compound, case, functional, remark, maximum total electron ionization cross section σ_max [Å²], electron energy at the peak of the ionisation cross section [eV]
gaseous HfCl3(NC4H8), name: trichloro(pyrrolidino)hafnium, binary-encounter-Bethe (BEB) theory on Hartree-Fock orbitals with an ωB97M-V threshold, not checked against measurements; Hartree-Fock's electronic state may differ from DFT's, 23.9, 75
gaseous SiCl2(CO), name: carbonyldichlorosilicon, binary-encounter-Bethe (BEB) theory on Hartree-Fock orbitals with an ωB97M-V threshold, not checked against measurements, 11.8, 72
gaseous CuCp(CO), name: carbonyl(cyclopentadienyl)copper, binary-encounter-Bethe (BEB) theory on Hartree-Fock orbitals with an ωB97M-V threshold, not checked against measurements; Hartree-Fock's electronic state may differ from DFT's, 15.4, 88
gaseous InMe(nPr), name: methyl(propyl)indium, binary-encounter-Bethe (BEB) theory on Hartree-Fock orbitals with an ωB97M-V threshold, not checked against measurements, 15.8, 72
gaseous PtCl, name: platinum monochloride, binary-encounter-Bethe (BEB) theory on Hartree-Fock orbitals with an ωB97M-V threshold, not checked against measurements; Hartree-Fock's electronic state may differ from DFT's, 10.0, 69
gaseous InMe2(NHtBu), name: (tert-butylamido)dimethylindium, binary-encounter-Bethe (BEB) theory on Hartree-Fock orbitals with an ωB97M-V threshold, not checked against measurements, 23.2, 76
gaseous GaH3(thf), name: trihydrido(tetrahydrofuran)gallium, binary-encounter-Bethe (BEB) theory on Hartree-Fock orbitals with an ωB97M-V threshold, not checked against measurements, 15.1, 78
gaseous AlMe2(OCH2CF3), "name: dimethyl(2,2,2-trifluoroethoxo)aluminium", binary-encounter-Bethe (BEB) theory on Hartree-Fock orbitals with an ωB97M-V threshold, not checked against measurements, 15.8, 89
gaseous Ru(C6H6)2, name: bis(benzene)ruthenium, binary-encounter-Bethe (BEB) theory on Hartree-Fock orbitals with an ωB97M-V threshold, not checked against measurements; Hartree-Fock's electronic state may differ from DFT's, 32.4, 74
gaseous MoH2Cl2, name: dichlorodihydridomolybdenum, binary-encounter-Bethe (BEB) theory on Hartree-Fock orbitals with an ωB97M-V threshold, not checked against measurements; Hartree-Fock's electronic state may differ from DFT's, 11.1, 72
gaseous RuCp(CO), name: carbonyl(cyclopentadienyl)ruthenium, binary-encounter-Bethe (BEB) theory on Hartree-Fock orbitals with an ωB97M-V threshold, not checked against measurements; Hartree-Fock's electronic state may differ from DFT's, 18.9, 78
gaseous VEtCl3, name: trichloro(ethyl)vanadium, binary-encounter-Bethe (BEB) theory on Hartree-Fock orbitals with an ωB97M-V threshold, not checked against measurements; Hartree-Fock's electronic state may differ from DFT's, 17.4, 74